First-principles data

Formula	Symmetry	Method	Cell parameter a [Å]	Lattice parameter b [Å]	c-axis lattice parameter [Å]	D_calc [g/cm³]	Average nearest-neighbor distance ⟨dNN⟩ [Å]	Average nearest-neighbor distance around Hf (CN = 6) [Å]
HfTaW2C4	P-1, triclinic	r2SCAN	3.138	5.431	5.491	14.56	2.182	2.262